Computed values

MoO₂I(ads) → MoOI(ads) + O(ads) on the Mo(110) surface by rev-vdW-DF2 (remark: this method missed its lab check; a bond is so stretched that an adsorbate may be little more than its pieces; the saddle has no imaginary mode on a rigid slab; an earlier saddle may be higher) => activation energy from the adsorbed reactant 0.28 eV
reaction CO* → C* + O* on Si-terminated PtSi(011) (axes b < a < c) by optB88-vdW//rev-vdW-DF2 (remark: the same calculation in rev-vdW-DF2 missed its lab check; the surface itself rearranges; a much lower path may exist) => activation energy from the adsorbed reactant 2.19 eV, ETS − E(gas-phase reactant) 1.58 eV
reaction C2H4* → 2 CH2* on Si-terminated C54-TiSi2(111) by rev-vdW-DF2 (remark: this method missed its lab check) => activation energy from the adsorbed reactant 1.25 eV, ETS − E(gas-phase reactant) 0.40 eV
CCC* dissociation to C2* + C* on MnP-type RhSi(011) (Si termination, b < a < c setting) by rev-vdW-DF2 (remark: this method missed its lab check) => activation energy from the adsorbed reactant 2.28 eV
the reaction Mo((CH3)3CN)2(N(CH3)2)* → Mo((CH3)3CN)2* + N(CH3)2* on Si-terminated tetragonal MoSi2(112) by RPBE//rev-vdW-DF2 (remark: the barrier may be too low, as DFT didn't follow the whole path) => activation energy from the adsorbed reactant 0.24 eV
the reaction CNH* → NH* + C* on Cu(111) by optB88-vdW//rev-vdW-DF2 (remark: the same calculation in rev-vdW-DF2 missed its lab check) => activation energy from the adsorbed reactant 2.70 eV
reaction Rh(C2H4)(Cp)* → Rh(Cp)* + C2H4* on Rh(111) by rev-vdW-DF2 (remark: this method missed its lab check) => activation energy from the adsorbed reactant 0.44 eV
the reaction NCH2CHN* → NCHCHN* + H* on Al/Ni-terminated NiAl(110) by optB88-vdW//rev-vdW-DF2 (remark: the same calculation in rev-vdW-DF2 missed its lab check) => activation energy from the adsorbed reactant 1.01 eV
loss of a C atom from CC(C)CHCHCC* to the Ru(101̄5) surface, leaving CCHCHC(C)C* + C* by rev-vdW-DF2 (remark: this method missed its lab check) => activation energy from the adsorbed reactant 1.75 eV
the reaction Ta(NH3)I4* → TaI4* + NH3* on N-terminated ε-TaN(10-11) by optB88-vdW//rev-vdW-DF2 (remark: the same calculation in rev-vdW-DF2 missed its lab check) => activation energy from the adsorbed reactant 0.52 eV
CH₃CHCH(ads) → CH₂CHCH(ads) + H(ads) on Si-terminated tetragonal WSi₂(112) by rev-vdW-DF2 (remark: this method missed its lab check) => activation energy from the adsorbed reactant 0.68 eV
the reaction SiClF* → SiF* + Cl* on Ni-terminated δ-Ni2Si(100) (axes b < a < c) by rev-vdW-DF2 (remark: this method missed its lab check) => activation energy from the adsorbed reactant 0.15 eV